Calculated properties

[PBEsol] CuN6O12PbTl2 [Fmmm, #69], neutral copper-on-thallium antisite, 44-atom cell (remark: doubtful: the average over energy may be far from the value at the Fermi level itself, and can even change the other way): spin polarisation near the Fermi level = -24.41 %
[PBEsol] Nb3O16Sc4Ta [C2, #5] (remark: doubtful): directionally averaged hole effective mass (harmonic mean) = 2.489 m_e
[MACE-MPA-0 (machine-learned potential)] CMo4N4Ta [P3m1, #156]: elastic modulus C44 = 123.8 GPa, VRH Poisson's ratio = 0.328
[PET-OMat-S (machine-learned potential)] SeTe2Zn3 [Cc, #9] (remark: without LO-TO splitting): highest phonon wavenumber at q = 0 (without LO–TO splitting) = 194 cm-1